a mean-field microkinetic model on rev-vdW-DF2 (worse than guessing on published processes) gives the Ru(C₆H₆)(chd)/(CH₃)₂NNH₂ thermal ALD process for Ru on Ru(0001) (doses: 10 Pa for 2 s then 100 Pa for 10 s, with 5 s purges, chd: 1,3-cyclohexadiene) (remark: this model missed its lab check; the model has no sink for the precursor's carbon, so any that stays limits growth; no growth of Ru, with solid C favoured; that may be false, as this functional puts deposition too far uphill) a net per-cycle Ru growth at 100 °C of 0.00 atoms/nm², a net per-cycle Ru growth at 200 °C of 0.00 atoms/nm², a net per-cycle Ru growth at 300 °C of 0.00 atoms/nm² and a net per-cycle Ru growth at 400 °C of 0.00 atoms/nm².